DFT (LDA) run on ordered Zn2Ge0.5Si0.5O4 in #82, +1.2% shear deformation between [001] and [100] finished: reciprocal of the direction-averaged inverse hole effective mass = 3.522 m_0, energy difference ΔE with respect to the unstrained lattice = 0.304 meV/atom, shear stress = 0.726 GPa
DFT-r2SCAN run on α-cadmium indium selenide, (001) biaxial strain, ε = +0.5% (remark: doubtful) finished: reciprocal of the direction-averaged inverse hole effective mass = 0.422 m_0
DFT-PBE run on ordered Ba0.5Sr0.5MnO3 in #187, +2.4% uniaxial deformation along [1-100], cell otherwise fixed (remark: not the ground state; doubtful: the gap is so narrow that the bands may be inverted) finished: reciprocal of the direction-averaged inverse hole effective mass = 3.131 m_0
DFT-r2SCAN run on ordered Sn0.25Si0.75O2 in #10 finished: reciprocal of the direction-averaged inverse hole effective mass = 1.335 m_0, G_VRH = 174.1 GPa, VRH Young's modulus = 433.2 GPa, Poisson's ratio (Hill) = 0.244, speed of sound (longitudinal, polycrystalline) = 9.936 km s⁻¹
DFT-PBEsol run on cubic potassium hexachlorostannate (remark: doubtful) finished: reciprocal of the direction-averaged inverse hole effective mass = 1.339 m_0
DFT-r2SCAN run on ordered LuTa0.5Nb0.5O4 in #71, +1.2% [001] uniaxial strain finished: reciprocal of the direction-averaged inverse hole effective mass = 2.562 m_0, energy difference ΔE with respect to the unstrained lattice = 1.455 meV/atom, applied uniaxial stress (σ > 0 for tension) = 3.607 GPa
PBE+D3 run on lead sesquioxide in #63 finished: reciprocal of the direction-averaged inverse hole effective mass = 1.255 m_0
DFT-PBEsol run on LaSbSc2O6 in #155, at 12 GPa finished: reciprocal of the direction-averaged inverse hole effective mass = 1.042 m_0
DFT-PBE run on HfZr3O8 in P-4m2, -1.6% biaxial strain in the (001) plane finished: reciprocal of the direction-averaged inverse hole effective mass = 1.224 m_0, energy difference ΔE with respect to the unstrained lattice = 10.28 meV/atom, avg. in-plane stress (+ = tension) = -9.231 GPa
DFT-r2SCAN run on TiSiC2 in P3m1, +3% biaxial strain in the (0001) plane finished: reciprocal of the direction-averaged inverse hole effective mass = 1.718 m_0, energy difference ΔE with respect to the unstrained lattice = 23.55 meV/atom, avg. in-plane stress (+ = tension) = 10.66 GPa
DFT-PBE run on NaInTe2 in #140, at 1 GPa finished: reciprocal of the direction-averaged inverse hole effective mass = 0.474 m_0
DFT-PBE run on GaAl2N3 in #156 finished: reciprocal of the direction-averaged inverse hole effective mass = 0.712 m_0
optB88-vdW run on ordered GaTe0.125Se0.875 in #156 finished: reciprocal of the direction-averaged inverse hole effective mass = 0.277 m_0
WC run on ordered Mg0.5Zn0.5Sc2O4 in #216, +2.4% [001] uniaxial strain finished: reciprocal of the direction-averaged inverse hole effective mass = 1.143 m_0
DFT-r2SCAN run on beta-tin nitride (remark: doubtful) finished: reciprocal of the direction-averaged inverse hole effective mass = 2.685 m_0
RPBE run on Mg2Hg3Se5 in Imm2 finished: reciprocal of the direction-averaged inverse hole effective mass = 0.185 m_0, G_VRH = 14.81 GPa, VRH Young's modulus = 40.12 GPa, Poisson's ratio (Hill) = 0.354, speed of sound (longitudinal, polycrystalline) = 3.364 km s⁻¹